Simulation summary

* BeSiAsP [I212121]: HSE06 calculated band gap 1.52 eV